Simulation summary

Task: estimate the ωB97M-V/SMD//B3LYP-D4 with no outer waters result for [Ba(C2O4)(OH)(H2O)6]− in water (distorted dodecahedral, singlet, ligand bound by 1 carboxyl O; ligand, in any protonation state: oxalate).
Answer: WBI(Ba–O_carboxyl) 0.05, Wiberg index for the barium–hydroxide bond 0.06 and WBI_max(Ba–OH₂) 0.04